Calculated properties

stishovite (SiO$_2$), (001) facet, film thickness 8.1 Å by PBEsol => electron affinity 4.66 eV; vs observed: SiO2 (amorphous): electron affinity 0.9 eV (298 K)
SrCa3O4 in C2/m, (010) surface, 3.4 Å film by HSE06@PBE => electron affinity 1.26 eV
6H-ZnS, (10$\bar{1}$0) facet, film thickness 11.1 Å by HSE06@PBE => electron affinity 3.91 eV; vs observed: ZnS (phase not stated): electron affinity 3.9 eV (300 K)
Al$_3$AsSb$_2$ in Imm2, orthorhombic, (010) facet, film thickness 6.4 Å by PBE+D3(BJ) => electron affinity 4.92 eV